Calculated properties

Calculations on the gas-phase dissociative ionization e⁻ + ZrMeCl → ZrCl⁺ + CH3 + 2 e⁻ with CCSD(T)//ωB97X-D3(BJ) (remark: not checked against measurements; a ground state's spin is unsure) yield a thermochemical threshold Eth(0 K) of 9.65 eV.

With rev-vdW-DF2//r2SCAN+rVV10, we obtain for the reaction O-H* + Ru(tmm)(CO)3 → O-Ru(CO)3(tmm·H)* (Ru(tmm)(CO)3 = tricarbonyl(trimethylenemethane)ruthenium) at a full inhibitor layer of butylphosphonic acid (bound by BuPO3H2 + OH* → PC4H10O3* + H2O; 3.3 per nm²) on a-HfO2 slab with 6.7 surface OH per nm² (supercell area of 1.19 nm²) (remark: not checked against measurements; one patch of a glass that a learned potential made) a reaction energy from the separated reactants to the adsorbed products of 0.85 eV.

Calculations on *CH2NCH → *CH2NC + *H over Cu(111) with harmonic transition-state theory on r2SCAN+rVV10//rev-vdW-DF2 (remark: the same calculation in rev-vdW-DF2 missed its lab check on barriers) yield a log10 k_fwd (s⁻¹) at 200 °C of 6.7, a log10 k_fwd (s⁻¹) at 300 °C of 8.1, a log10 k_fwd (s⁻¹) at 400 °C of 9.0 and a log10 of the backward rate constant in site⁻¹ s⁻¹ at 300 °C and unit coverages of 5.9.

Calculations on the etch step (*Si)(*SiH)2SiH + HF(g) → (*Si)(*SiH)SiHF + *SiH2 (HF breaking the Si-Si chain bond) on H-covered Si(110) with one adatom bound to each topmost Si (in-plane cell area of 1.25 nm²) with HSE06-D3(BJ)//r2SCAN+rVV10 (remark: not checked against measurements) yield a binding energy of the reactant to the surface (negative if bound) of -0.14 eV and an energy of reaction (infinitely separated reactants to product) of -0.07 eV.

With r²SCAN, we obtain for a defect pair of Al substituting for Si and C substituting for N (AlSi–CN) in β-Si3N4 (charge 0, on the N site with 3 Si at 1.73 Å, atom: N with 2 Si at 1.66 to 1.68 Å and 1 Al at 1.82 Å, 1.8 Å from the defect) a QTAIM atomic charge of N in the ground state of -2.31 e and a Δq_Bader(N) relative to the pristine bulk of 0.00 e.

With r2SCAN on r2SCAN+rVV10 geometries, we obtain for La_Ba substitutional defect at the 180° DW on (100) in tetragonal BaTiO3 (film lattice parameters a and b pinned to SrTiO3, defect charge +1, on site (0, 0, 0) of the non-polar prototype cell, one defect in every 65 Å² of wall plane, wall held planar throughout its motion) (remark: not checked against measurements; the defect partly reverses its neighbours; uncorrected for its images' field, which can attract the wall) a barrier to the wall stepping through the defect in the more favorable direction of 0.215 eV, a barrier to the wall stepping through the defect in the less favorable direction of 0.306 eV, a maximum cumulative energy rise as the domain wall passes the defect, easier direction of 0.313 eV and a maximum cumulative energy rise as the domain wall passes the defect, harder direction of 0.313 eV.

With HSE, we obtain for Y5Al3C4 in P4/mbm (r2SCAN structure) an areal ballistic conductance for transport normal to the (001) plane of 0.255 ×10¹⁵ S/m², an areal ballistic conductance for transport normal to the (100) plane of 0.194 ×10¹⁵ S/m², an areal ballistic conductance for transport normal to the (110) plane of 0.205 ×10¹⁵ S/m², an areal ballistic conductance for transport normal to the (101) plane of 0.253 ×10¹⁵ S/m² and an areal ballistic conductance for transport normal to the (111) plane of 0.251 ×10¹⁵ S/m².

Calculations on the reaction Al* + CO(g) → Al(CO)* at a top Al atom (originally bonded to 5 F) on α-AlF3(01-12) at its fivefold site (1.92 nm² cell) with rev-vdW-DF2//r2SCAN+rVV10 (remark: not checked against measurements) yield a reaction energy of the ligand's uptake of -0.87 eV.

Calculations on the reaction Rh(cod)(Cp)* → Rh(cyclo[CCHCHCHCH])(cod)* + H* on Rh(111) precovered with 5.7 NH per nm² (1.57 nm² cell, cod: 1,5-cyclooctadiene) with optB88-vdW//rev-vdW-DF2 (remark: the same calculation in rev-vdW-DF2 missed its lab check on clean surfaces' barriers) yield an Ea from the adsorbed reactant of 0.96 eV.

Calculations on the Ir adatom on the Si-terminated IrSi(011) surface (MnP structure) (non-reconstructed surface, lowest-γ termination) with GGA-PBEsol (remark: the same calculation in r2SCAN missed its lab check on pure metals' adatoms; the perfect crystal would probably distort at 0 K; the crystal distorts easily, so it may depend on the cell) yield an Em (⊥ [100]) of 1.52 eV.

Calculations on a 4-layer stack of GaSe in AbbA BccB AbbA BccB stacking (sites lettered from the bottom, anions in capitals) with r2SCAN+rVV10 (remark: not checked against measurements) yield a mean on-site electrostatic potential of layer 2 with respect to that of layer 1 (layers labeled from the bottom) of -11.4 mV, an interlayer electron transfer from layer 1 up to layer 2 of 0.58 ×10¹² cm⁻², a mean on-site electrostatic potential of layer 3 with respect to that of layer 2 (layers labeled from the bottom) of 19.2 mV, an interlayer electron transfer from layer 2 up to layer 3 of -0.67 ×10¹² cm⁻², a mean on-site electrostatic potential of layer 4 with respect to that of layer 3 (layers labeled from the bottom) of -25.3 mV and an interlayer electron transfer from layer 3 up to layer 4 of 0.71 ×10¹² cm⁻².

Calculations on an O atom (bonded to 1 In, 1 Ga and 2 Zn; 3.44 Å from the defect) at an O vacancy holding one H (charge -1; as H on metal; the missing O was bonded to 1 In, 1 Ga and 1 Zn; nearest metals Ga at 1.8 Å, Zn at 2.1 Å, In at 2.6 Å, Zn at 2.7 Å and Zn at 3.3 Å) in am-InGaZnO4 with r²SCAN (remark: not checked against measurements; a learned potential made the glass; it may ionize in a larger cell; metals trap two of the electrons, and in HSE06 such forms are almost never as stable as charge +1; includes a lasting rearrangement of the glass; without the cell's charged background, about 0.2 eV higher per unit of positive charge; with the core hole its sign may differ) yield an O 1s binding energy shift in the initial-state approximation, relative to the O mean in the pristine film of 0.24 eV and an O 1s binding energy shift without final-state effects, relative to the same atom in the absence of the defect of -0.02 eV.

With RPBE, we obtain for a single Mo adatom on one layer of pseudomorphic Mo on Ta(110) (remark: the same calculation in r2SCAN+rVV10 missed its lab check on metal adatoms; the added element's arrangement is assumed) a ΔE_ads from the free atom (negative = exothermic) of -4.579 eV.

Calculations on a full inhibitor layer of butyl(dimethylamino)dimethylsilane (bound by SiMe2(nBu)(NMe2) → SiC8H20N* + ½ H2) on clean Ru(0001) (1.9 molecules per nm² in a 1.57 nm² surface cell) with optB88-vdW//r2SCAN+rVV10 (remark: r2SCAN+rVV10 missed its lab check on layers' densities and losses) yield a mean per-molecule reaction energy (ΔE) of -1.28 eV and a reaction energy of putting back the most weakly held molecule of -1.10 eV.

Calculations on Na (single atom) / free-standing pristine 1L GaSe with rev-vdW-DF2 on r2SCAN+rVV10 geometries (remark: the same calculation in r2SCAN+rVV10 missed its lab check; may not be converged) yield an E_ads at the most favorable site, referenced to the isolated atom, positive for binding of 0.83 eV and a penetration transition-state energy vs. free atom of 0.95 eV.

With B3LYP-D4/C-PCM, we obtain for the fifth intermediate in the aqueous cleavage of the Si-N bond of Si(NH2)F2-NH2 (a cluster model of silicon nitride) by H3PO4 (3 further explicit waters, etchant at 1 mol/L, associative path; at this point: adduct) a distance between the central Si and the leaving N of 1.916 Å.

With r2SCAN+rVV10, we obtain for a short-circuited capacitor of tetragonal P4mm PbTiO3(001) with Ir-terminated IrAl(001) electrodes (16 cation planes thick, ending in TiO2 below and PbO above, CsCl-type IrAl strained to fit the film, abrupt single-domain model, polarized away from the top interface) (remark: not checked against measurements; the electrode is strained by up to 8.3%; carriers spilled into the film in r2SCAN+rVV10, so barriers and fields reflect a pinned band edge, not the interface) a zero-field polarization Pz of the local structure in the middle of the film of 79.3 μC/cm² and an electric displacement field at the center of the film of 77.6 μC/cm².

With RPBE + transition-state theory with a kT/h prefactor, we obtain for a Si dangling bond (backed by one Ge, one O and one Si) near the interface of HfO2/SiO2 on Si0.75Ge0.25(001) strained to Si (0.6 Å into the Si0.75Ge0.25 from interface 1, the upper (001) face of Si0.75Ge0.25 against SiO2, total charge 0, reaction: Si-H → bare Si + H in a nearby bond) (remark: one path at one site in one model; the same calculation in HSE06 missed its lab check) a log10(kf/s⁻¹) with zero-point energy correction at 125 °C of -23.3, a log10(kf/s⁻¹) with zero-point energy correction at 400 °C of -8.3, a log10 of the backward rate constant in s⁻¹, including ZPE correction, at 125 °C of 3.9 and a log10 of the backward rate constant in s⁻¹, including ZPE correction, at 400 °C of 7.8.

Calculations on Ag substituting for Ga (AgGa) in ZB GaAs ([defect] = 1×10²⁰ cm⁻³, q = -2, ignoring scattering from mobile carriers) with HSE06 (partly with r2SCAN force constants) + T-matrix and Boltzmann transport (remark: the same calculation in r2SCAN missed its lab check on dopants that give free carriers; the defect's scattering is probably a little low) yield a phononic thermal conductivity kph at 200 K of 36.1 W/(m·K), a phononic thermal conductivity kph at 400 K of 20.2 W/(m·K) and a phononic thermal conductivity kph at 600 K of 14.2 W/(m·K).

Calculations on the gas-phase dissociative ionization e⁻ + SiMe3(dmae) → SiMe3⁺ + dmae + 2 e⁻ (dmae: 2-dimethylaminoethoxo) with r2SCAN-D4//ωB97X-D3(BJ) (remark: not checked against measurements) yield a thermochemical threshold Eth(0 K) of 10.79 eV.

Calculations on an O atom (bonded to 1 In and 4 Zn; 2.94 Å from the defect) at an O vacancy (charge 0; the missing O was bonded to 2 In and 2 Zn; nearest metals Zn at 1.5 Å, In at 1.9 Å, In at 2.4 Å, Zn at 2.6 Å and Zn at 3.0 Å) in amorphous In-Zn oxide (In:Zn = 1:3) with r²SCAN (remark: not checked against measurements; a learned potential made the glass; it may ionize in a larger cell; includes a lasting rearrangement of the glass; with the core hole its sign may differ) yield an O 1s binding energy shift in the initial-state approximation, relative to the O mean in the pristine film of -0.08 eV and an O 1s binding energy shift without final-state effects, relative to the same atom in the absence of the defect of -0.17 eV.

With rev-vdW-DF2, we obtain for SO2 adsorbed on Ir(111), with a quarter layer of O in fcc hollows (2×2) (coverage 0.98 per nm², intact) (remark: a bond of the surface opens) a shortest S_ads–O_surf bond distance of 1.56 Å.

With rev-vdW-DF2, we obtain for Zr3Si in P42/n a cell volume per atom of 20.4 Å³ per atom.

With r2SCAN+rVV10//rev-vdW-DF2, we obtain for P atom adsorbed on the Ni/Si-terminated (111) surface of NiSi (remark: the same calculation in rev-vdW-DF2 missed its lab check) an E_f (vs. PH3(g), H2(g)) of -1.31 eV.

Calculations on COOH adsorbed on Mo(110) with RPBE//rev-vdW-DF2 (remark: the same calculation in rev-vdW-DF2 missed its lab check) yield a formation energy w.r.t. H2O(g) + CH4(g) + H2(g) of 1.54 eV.

Calculations on the etch step (*GeH)(*Si)2Si(OH) + H2O(g) → (*Si)2Si(OH)2 + *GeH2 (H2O breaking the Si-Ge dimer bond) on H/Si0.5Ge0.5(100)-(2×1) at a coverage of one H on each dimer atom (scission of the 2.47 Å bond at the Si center initially coordinated by one O (1.66 Å), two Si (2.35, 2.36 Å) and one Ge (2.47 Å), 1.22 nm² cell) with transition-state theory on RPBE//r2SCAN+rVV10 (remark: r2SCAN+rVV10 missed its lab check on barriers; one random arrangement of the alloy) yield a log10(r/s⁻¹) for barrier crossing per vacant site from the gas at 1 Torr and 25 °C of -19.3, a log10(r/s⁻¹) for barrier crossing per vacant site from the gas at 1 Torr and 250 °C of -10.1 and a log10(r/s⁻¹) for barrier crossing per vacant site from the gas at 1 Torr and 600 °C of -5.1.

With ωB97M-V//ωB97X-D3(BJ), we obtain for the gas-phase dissociation SiH(NEt2)⁻ → SiH + NEt2⁻ (remark: not checked against measurements; more diffuse functions might bind the anion more) a reaction energy for dissociation at 0 K of 3.39 eV.

Calculations on gaseous MgI(OH) (name: hydroxoiodomagnesium) with binary-encounter-Bethe (BEB) theory on Hartree-Fock orbitals with an ωB97M-V threshold (remark: not checked against measurements) yield a total electron ionization cross section at 10 eV of 0.128 Å², a total electron ionization cross section at 12 eV of 1.14 Å², a total electron ionization cross section at 15 eV of 3.06 Å², a total electron ionization cross section at 20 eV of 5.51 Å², a total electron ionization cross section at 30 eV of 8.21 Å² and a total electron ionization cross section at 50 eV of 9.77 Å².

With HSE, we obtain for interstitial H in amorphous In-Ga-Zn oxide (In:Ga:Zn = 2:3:1) (174-atom sample no. 5) (remark: a learned potential made the glass; not checked against measurements; the RPA puts such levels lower in energy) an E_CBM − ε(+1/-1) for the lowest-energy site at each q (hydride only at q = -1) of -0.87 eV and a depth of the thermodynamic transition level ε(+1/-1) below the CBM, using the most stable site for each charge of -0.72 eV.

With optB88-vdW//rev-vdW-DF2, we obtain for the Al(CH3)2ClI* + TiI3* ⟶ Ti(CH3)I3* + Al(CH3)ClI* step at the Al-terminated γ-TiAl (110) slab (remark: this method puts whole depositions too far uphill) a ΔEr (each adsorbed species calculated separately) of -0.28 eV.

With r²SCAN, we obtain for B on C's site next to a vacancy of C in 3C-SiC in F-43m (in its lowest form at each charge) (remark: not checked against measurements) a lowest eigenvalue of the elastic dipole tensor in charge state +1, with the Fermi level at the VBM (positive for lattice expansion) of 3.7 eV, a middle of the three eigenvalues of the elastic dipole P, charge state q = +1, Fermi level pinned at the VBM, P > 0 for expansion of 6.5 eV and a maximum eigenvalue of the elastic dipole tensor Pij for q = +1 and EF = E_VBM (positive = expansive) of 8.4 eV.

Calculations on the reaction HfCp(NMe2)3 → C11H22HfN3* + H* (by C-H scission, on the surface's metal atoms; HfCp(NMe2)3 = (cyclopentadienyl)tris(dimethylamido)hafnium) on W(110) with a (2×1) overlayer of 0.5 ML O in threefold hollow sites (supercell area of 1.13 nm²) with optB88-vdW//r2SCAN+rVV10 (remark: not checked against measurements) yield a reaction energy from the separated reactants to the adsorbed products of -1.59 eV.